DFT results

r2SCAN+U gives orthorhombic magnesium orthovanadate (space group No. 64) a bulk elastic modulus of 121 GPa. PBEsol predicts that monoclinic La$_6$As$_5$Se (space group No. 12) has a bulk elastic modulus of 73 GPa. r2SCAN gives cubic Ni$_{16}$Mn$_{15}$Y (space group No. 225) a bulk elastic modulus of 143 GPa. r2SCAN gives orthorhombic RhHfGe$_2$ (space group No. 55) a bulk elastic modulus of 166 GPa.